Calculated properties

Task: estimate the transition-state theory on r2SCAN-D4//PBE0-D3(BJ) result for the gas-phase reaction ReF6 + NH3 → ReF5(NH2) + HF (remark: not checked against measurements; spin-orbit coupling is treated only roughly; the barrier from the reactants' complex may be much higher).
Answer: log10 of the pseudo-first-order rate constant in s⁻¹ at 100 Pa of co-reactant and 200 °C -5.0, log10 of the pseudo-first-order rate constant in s⁻¹ at 100 Pa of co-reactant and 300 °C -3.7 and log10 of the pseudo-first-order rate constant in s⁻¹ at 100 Pa of co-reactant and 400 °C -2.8

Task: estimate the transition-state theory on r2SCAN-D4//PBE0-D3(BJ) result for the gas-phase reaction Mg(EtCp)2 + NH3 → Mg(EtCp)(NH2) + EtCpH (remark: not checked against measurements; the saddle lies below the separated products; the barrier from the reactants' complex may be much higher).
Answer: log10 of the pseudo-first-order rate constant in s⁻¹ at 100 Pa of co-reactant and 200 °C -4.2, log10 of the pseudo-first-order rate constant in s⁻¹ at 100 Pa of co-reactant and 300 °C -3.0 and log10 of the pseudo-first-order rate constant in s⁻¹ at 100 Pa of co-reactant and 400 °C -2.1

Q: What does transition-state theory on r2SCAN-D4//PBE0-D3(BJ) give for the gas-phase reaction GaMe2(OiPr) + H2O → GaMe2(OH) + iPrOH (remark: not checked against measurements; the saddle lies below the separated products; the reactants first form a complex; the barrier from the reactants' complex may be much higher)?
A: The log10 of the pseudo-first-order rate constant in s⁻¹ at 100 Pa of co-reactant and 300 °C is 6.1 and the log10 of the pseudo-first-order rate constant in s⁻¹ at 100 Pa of co-reactant and 400 °C is 5.5.

Task: estimate the transition-state theory on r2SCAN-D4//PBE0-D3(BJ) result for the gas-phase reaction P(OiPr)3 + NH3 → P(NH2)(OiPr)2 + iPrOH (remark: not checked against measurements; the barrier from the reactants' complex may be much higher).
Answer: log10 of the pseudo-first-order rate constant in s⁻¹ at 100 Pa of co-reactant and 200 °C -20.5, log10 of the pseudo-first-order rate constant in s⁻¹ at 100 Pa of co-reactant and 300 °C -16.6 and log10 of the pseudo-first-order rate constant in s⁻¹ at 100 Pa of co-reactant and 400 °C -13.8

Task: estimate the transition-state theory on ωB97M(2)//PBE0-D3(BJ) result for the gas-phase reaction Sn(NEt2)4 + NH3 → Sn(NH2)(NEt2)3 + HNEt2 (remark: not checked against measurements; the barrier from the reactants' complex may be much higher).
Answer: log10 of the pseudo-first-order rate constant in s⁻¹ at 100 Pa of co-reactant and 200 °C -3.4, log10 of the pseudo-first-order rate constant in s⁻¹ at 100 Pa of co-reactant and 300 °C -2.5 and log10 of the pseudo-first-order rate constant in s⁻¹ at 100 Pa of co-reactant and 400 °C -1.8

Q: What does transition-state theory on ωB97M(2)//ωB97M-V give for the gas-phase reaction GaBr3 + H2O → GaBr2(OH) + HBr (remark: not checked against measurements; the saddle lies below the separated products; the barrier from the reactants' complex may be much higher)?
A: The log10 of the pseudo-first-order rate constant in s⁻¹ at 100 Pa of co-reactant and 200 °C is -1.6, the log10 of the pseudo-first-order rate constant in s⁻¹ at 100 Pa of co-reactant and 300 °C is -0.8 and the log10 of the pseudo-first-order rate constant in s⁻¹ at 100 Pa of co-reactant and 400 °C is -0.2.

Q: What does transition-state theory on ωB97M(2)//PBE0-D3(BJ) give for the gas-phase reaction SnEt4 + NH3 → SnEt3(NH2) + C2H6 (remark: not checked against measurements; the barrier from the reactants' complex may be much higher)?
A: The log10 of the pseudo-first-order rate constant in s⁻¹ at 100 Pa of co-reactant and 200 °C is -16.9, the log10 of the pseudo-first-order rate constant in s⁻¹ at 100 Pa of co-reactant and 300 °C is -13.4 and the log10 of the pseudo-first-order rate constant in s⁻¹ at 100 Pa of co-reactant and 400 °C is -10.9.

Q: What does transition-state theory on CCSD(T)//PBE0-D3(BJ) give for the gas-phase reaction Ir(EtCp)(CO)2 + NH3 → Ir(NH2)(CO)2 + EtCpH (remark: not checked against measurements; the saddle lies below the separated products; the barrier from the reactants' complex may be much higher)?
A: The log10 of the pseudo-first-order rate constant in s⁻¹ at 100 Pa of co-reactant and 200 °C is -11.4, the log10 of the pseudo-first-order rate constant in s⁻¹ at 100 Pa of co-reactant and 300 °C is -9.1 and the log10 of the pseudo-first-order rate constant in s⁻¹ at 100 Pa of co-reactant and 400 °C is -7.5.

Task: estimate the transition-state theory on ωB97M-V//PBE0-D3(BJ) result for the gas-phase reaction V(NMe2)4 + HF → VF(NMe2)3 + HNMe2 (remark: not checked against measurements; the reactants first form a complex; the barrier from the reactants' complex may be much higher).
Answer: log10 of the pseudo-first-order rate constant in s⁻¹ at 100 Pa of co-reactant and 200 °C 5.9, log10 of the pseudo-first-order rate constant in s⁻¹ at 100 Pa of co-reactant and 300 °C 5.3 and log10 of the pseudo-first-order rate constant in s⁻¹ at 100 Pa of co-reactant and 400 °C 4.9

Q: What does transition-state theory on PBE0-D3(BJ) give for the gas-phase reaction SiH3Me + H2O → SiH3(OH) + CH4 (remark: not checked against measurements; the barrier from the reactants' complex may be much higher)?
A: The log10 of the pseudo-first-order rate constant in s⁻¹ at 100 Pa of co-reactant and 200 °C is -16.8, the log10 of the pseudo-first-order rate constant in s⁻¹ at 100 Pa of co-reactant and 300 °C is -13.3 and the log10 of the pseudo-first-order rate constant in s⁻¹ at 100 Pa of co-reactant and 400 °C is -10.8.

Q: What does transition-state theory on PBE0-D3(BJ) give for the gas-phase reaction WBr4 + SiH4 → WHBr3 + SiH3Br (remark: not checked against measurements; oxidative addition wasn't searched)?
A: The log10 of the pseudo-first-order rate constant in s⁻¹ at 100 Pa of co-reactant and 200 °C is -3.8, the log10 of the pseudo-first-order rate constant in s⁻¹ at 100 Pa of co-reactant and 300 °C is -2.5 and the log10 of the pseudo-first-order rate constant in s⁻¹ at 100 Pa of co-reactant and 400 °C is -1.6.

Task: estimate the transition-state theory on CCSD(T)//PBE0-D3(BJ) result for the gas-phase reaction AlH3(NEtMe2) + HF → AlH2F(NEtMe2) + H2 (remark: not checked against measurements; the reactants first form a complex; the barrier from the reactants' complex may be much higher).
Answer: log10 of the pseudo-first-order rate constant in s⁻¹ at 100 Pa of co-reactant and 200 °C 1.5, log10 of the pseudo-first-order rate constant in s⁻¹ at 100 Pa of co-reactant and 300 °C 1.6 and log10 of the pseudo-first-order rate constant in s⁻¹ at 100 Pa of co-reactant and 400 °C 1.7

Task: estimate the transition-state theory on r2SCAN-D4//PBE0-D3(BJ) result for the gas-phase reaction Nb(NMe2)5 + HF → NbF(NMe2)4 + HNMe2 (remark: not checked against measurements; the reactants first form a complex; the barrier from the reactants' complex may be much higher; at the collision or kT/h limit).
Answer: log10 of the pseudo-first-order rate constant in s⁻¹ at 100 Pa of co-reactant and 300 °C 6.9 and log10 of the pseudo-first-order rate constant in s⁻¹ at 100 Pa of co-reactant and 400 °C 6.9

Q: What does transition-state theory on PBE0-D3(BJ) give for the gas-phase reaction TeCl2 + H2O → TeCl(OH) + HCl (remark: not checked against measurements; the saddle lies below the separated products; the barrier from the reactants' complex may be much higher)?
A: The log10 of the pseudo-first-order rate constant in s⁻¹ at 100 Pa of co-reactant and 200 °C is -2.5, the log10 of the pseudo-first-order rate constant in s⁻¹ at 100 Pa of co-reactant and 300 °C is -1.6 and the log10 of the pseudo-first-order rate constant in s⁻¹ at 100 Pa of co-reactant and 400 °C is -1.0.

Q: What does transition-state theory on ωB97M(2)//ωB97M-V give for the gas-phase reaction Ru(hfac)2(CO)2 + H2 → RuH(hfac)(CO)2 + Hhfac (hfac: hexafluoroacetylacetonato) (remark: not checked against measurements; the saddle lies below the separated products; oxidative addition wasn't searched)?
A: The log10 of the pseudo-first-order rate constant in s⁻¹ at 100 Pa of co-reactant and 200 °C is -4.9, the log10 of the pseudo-first-order rate constant in s⁻¹ at 100 Pa of co-reactant and 300 °C is -3.4 and the log10 of the pseudo-first-order rate constant in s⁻¹ at 100 Pa of co-reactant and 400 °C is -2.4.

Q: What does transition-state theory on PBE0-D3(BJ) give for the gas-phase reaction NbI5 + H2O → NbI4(OH) + HI (remark: not checked against measurements; the barrier from the reactants' complex may be much higher)?
A: The log10 of the pseudo-first-order rate constant in s⁻¹ at 100 Pa of co-reactant and 200 °C is -0.3, the log10 of the pseudo-first-order rate constant in s⁻¹ at 100 Pa of co-reactant and 300 °C is 0.2 and the log10 of the pseudo-first-order rate constant in s⁻¹ at 100 Pa of co-reactant and 400 °C is 0.5.

Task: estimate the transition-state theory on r2SCAN-D4//PBE0-D3(BJ) result for the gas-phase reaction MoI3 + NH3 → MoI2(NH2) + HI (remark: not checked against measurements; the barrier from the reactants' complex may be much higher).
Answer: log10 of the pseudo-first-order rate constant in s⁻¹ at 100 Pa of co-reactant and 200 °C -3.8, log10 of the pseudo-first-order rate constant in s⁻¹ at 100 Pa of co-reactant and 300 °C -2.5 and log10 of the pseudo-first-order rate constant in s⁻¹ at 100 Pa of co-reactant and 400 °C -1.6

Task: estimate the transition-state theory on ωB97M(2)//PBE0-D3(BJ) result for the gas-phase reaction Hf(OMe)4 + HF → HfF(OMe)3 + MeOH (remark: not checked against measurements; the reactants first form a complex; the barrier from the reactants' complex may be much higher).
Answer: log10 of the pseudo-first-order rate constant in s⁻¹ at 100 Pa of co-reactant and 300 °C 6.8 and log10 of the pseudo-first-order rate constant in s⁻¹ at 100 Pa of co-reactant and 400 °C 6.3

Task: estimate the transition-state theory on PBE0-D3(BJ) result for the gas-phase reaction SiMe2Cl2 + HF → SiMe2FCl + HCl (remark: not checked against measurements; the barrier from the reactants' complex may be much higher).
Answer: log10 of the pseudo-first-order rate constant in s⁻¹ at 100 Pa of co-reactant and 200 °C -9.1, log10 of the pseudo-first-order rate constant in s⁻¹ at 100 Pa of co-reactant and 300 °C -7.1 and log10 of the pseudo-first-order rate constant in s⁻¹ at 100 Pa of co-reactant and 400 °C -5.6

Task: estimate the transition-state theory on r2SCAN-D4//PBE0-D3(BJ) result for the gas-phase reaction V(NMe2)4 + H2O → V(NMe2)3(OH) + HNMe2 (remark: not checked against measurements; the barrier from the reactants' complex may be much higher).
Answer: log10 of the pseudo-first-order rate constant in s⁻¹ at 100 Pa of co-reactant and 200 °C 1.4, log10 of the pseudo-first-order rate constant in s⁻¹ at 100 Pa of co-reactant and 300 °C 1.6 and log10 of the pseudo-first-order rate constant in s⁻¹ at 100 Pa of co-reactant and 400 °C 1.8

Q: What does transition-state theory on ωB97M(2)//PBE0-D3(BJ) give for the gas-phase reaction Ga(acac)3 + H2O → Ga(OH)(acac)2 + Hacac (acac: acetylacetonato) (remark: not checked against measurements; a lower saddle may have been missed; the barrier from the reactants' complex may be much higher)?
A: The log10 of the pseudo-first-order rate constant in s⁻¹ at 100 Pa of co-reactant and 200 °C is -7.1, the log10 of the pseudo-first-order rate constant in s⁻¹ at 100 Pa of co-reactant and 300 °C is -5.5 and the log10 of the pseudo-first-order rate constant in s⁻¹ at 100 Pa of co-reactant and 400 °C is -4.3.

Q: What does transition-state theory on PBE0-D3(BJ) give for the gas-phase reaction CoCp(chd) + H2 → CoH(chd) + CpH (chd: 1,3-cyclohexadiene) (remark: not checked against measurements; the products need a change of spin; oxidative addition wasn't searched)?
A: The log10 of the pseudo-first-order rate constant in s⁻¹ at 100 Pa of co-reactant and 200 °C is -17.5, the log10 of the pseudo-first-order rate constant in s⁻¹ at 100 Pa of co-reactant and 300 °C is -13.7 and the log10 of the pseudo-first-order rate constant in s⁻¹ at 100 Pa of co-reactant and 400 °C is -11.1.

Task: estimate the transition-state theory on r2SCAN-D4//PBE0-D3(BJ) result for the gas-phase reaction ZnEt2 + H2S → ZnEt(SH) + C2H6 (remark: not checked against measurements; the barrier from the reactants' complex may be much higher).
Answer: log10 of the pseudo-first-order rate constant in s⁻¹ at 100 Pa of co-reactant and 200 °C -2.8, log10 of the pseudo-first-order rate constant in s⁻¹ at 100 Pa of co-reactant and 300 °C -1.9 and log10 of the pseudo-first-order rate constant in s⁻¹ at 100 Pa of co-reactant and 400 °C -1.2

Q: What does transition-state theory on ωB97M-V//PBE0-D3(BJ) give for the gas-phase reaction Sb(SiMe3)3 + HF → Sb(SiMe3)2F + SiHMe3 (remark: not checked against measurements; the barrier from the reactants' complex may be much higher)?
A: The log10 of the pseudo-first-order rate constant in s⁻¹ at 100 Pa of co-reactant and 200 °C is -17.6, the log10 of the pseudo-first-order rate constant in s⁻¹ at 100 Pa of co-reactant and 300 °C is -13.9 and the log10 of the pseudo-first-order rate constant in s⁻¹ at 100 Pa of co-reactant and 400 °C is -11.3.

Q: What does transition-state theory on ωB97M(2)//PBE0-D3(BJ) give for the gas-phase reaction IrCp(chd) + NH3 → Ir(NH2)(chd) + CpH (chd: 1,3-cyclohexadiene) (remark: not checked against measurements; the saddle lies below the separated products; the barrier from the reactants' complex may be much higher)?
A: The log10 of the pseudo-first-order rate constant in s⁻¹ at 100 Pa of co-reactant and 200 °C is -17.2, the log10 of the pseudo-first-order rate constant in s⁻¹ at 100 Pa of co-reactant and 300 °C is -13.7 and the log10 of the pseudo-first-order rate constant in s⁻¹ at 100 Pa of co-reactant and 400 °C is -11.3.

Q: What does transition-state theory on ωB97M-V//PBE0-D3(BJ) give for the gas-phase reaction Ga(dmap) + H2O → Ga(OH) + Hdmap (dmap: 1-dimethylamino-2-propoxo) (remark: not checked against measurements; the saddle lies below the separated products; the reactants first form a complex; the barrier from the reactants' complex may be much higher)?
A: The log10 of the pseudo-first-order rate constant in s⁻¹ at 100 Pa of co-reactant and 200 °C is 3.2, the log10 of the pseudo-first-order rate constant in s⁻¹ at 100 Pa of co-reactant and 300 °C is 3.0 and the log10 of the pseudo-first-order rate constant in s⁻¹ at 100 Pa of co-reactant and 400 °C is 2.9.

Task: estimate the transition-state theory on ωB97M(2)//ωB97M-V result for the gas-phase reaction RhCl(PF3)2 + H2 → RhH(PF3)2 + HCl (remark: not checked against measurements; the saddle lies below the separated products; oxidative addition wasn't searched).
Answer: log10 of the pseudo-first-order rate constant in s⁻¹ at 100 Pa of co-reactant and 200 °C -1.7, log10 of the pseudo-first-order rate constant in s⁻¹ at 100 Pa of co-reactant and 300 °C 0.1 and log10 of the pseudo-first-order rate constant in s⁻¹ at 100 Pa of co-reactant and 400 °C 1.3

Q: What does transition-state theory on r2SCAN-D4//PBE0-D3(BJ) give for the gas-phase reaction Cr(acac)3 + H2O → Cr(OH)(acac)2 + Hacac (acac: acetylacetonato) (remark: not checked against measurements; the saddle lies below the separated products; the barrier from the reactants' complex may be much higher)?
A: The log10 of the pseudo-first-order rate constant in s⁻¹ at 100 Pa of co-reactant and 200 °C is -7.2, the log10 of the pseudo-first-order rate constant in s⁻¹ at 100 Pa of co-reactant and 300 °C is -5.4 and the log10 of the pseudo-first-order rate constant in s⁻¹ at 100 Pa of co-reactant and 400 °C is -4.1.

Q: What does transition-state theory on PBE0-D3(BJ) give for the gas-phase reaction SnMe4 + NH3 → SnMe3(NH2) + CH4 (remark: not checked against measurements; the barrier from the reactants' complex may be much higher)?
A: The log10 of the pseudo-first-order rate constant in s⁻¹ at 100 Pa of co-reactant and 200 °C is -14.7, the log10 of the pseudo-first-order rate constant in s⁻¹ at 100 Pa of co-reactant and 300 °C is -11.5 and the log10 of the pseudo-first-order rate constant in s⁻¹ at 100 Pa of co-reactant and 400 °C is -9.2.

Task: estimate the transition-state theory on r2SCAN-D4//PBE0-D3(BJ) result for the gas-phase reaction In(NEt2)3 + H2O → In(NEt2)2(OH) + HNEt2 (remark: not checked against measurements; the saddle lies below the separated products; the reactants first form a complex; the barrier from the reactants' complex may be much higher; at the collision or kT/h limit).
Answer: log10 of the pseudo-first-order rate constant in s⁻¹ at 100 Pa of co-reactant and 200 °C 7.0 and log10 of the pseudo-first-order rate constant in s⁻¹ at 100 Pa of co-reactant and 300 °C 6.9

Task: estimate the transition-state theory on PBE0-D3(BJ) result for the gas-phase reaction Mo(NEt2)6 + NH3 → Mo(NH2)(NEt2)5 + HNEt2 (remark: not checked against measurements; a species has a lower, rearranged form; the barrier from the reactants' complex may be much higher).
Answer: log10 of the pseudo-first-order rate constant in s⁻¹ at 100 Pa of co-reactant and 200 °C -31.6, log10 of the pseudo-first-order rate constant in s⁻¹ at 100 Pa of co-reactant and 300 °C -25.8 and log10 of the pseudo-first-order rate constant in s⁻¹ at 100 Pa of co-reactant and 400 °C -21.7

Task: estimate the transition-state theory on r2SCAN-D4//PBE0-D3(BJ) result for the gas-phase reaction Mg(NEtMe)2 + NH3 → Mg(NH2)(NEtMe) + HNEtMe (remark: not checked against measurements; the saddle lies below the separated products; the reactants first form a complex; the barrier from the reactants' complex may be much higher; at the collision or kT/h limit).
Answer: log10 of the pseudo-first-order rate constant in s⁻¹ at 100 Pa of co-reactant and 300 °C 6.9 and log10 of the pseudo-first-order rate constant in s⁻¹ at 100 Pa of co-reactant and 400 °C 6.9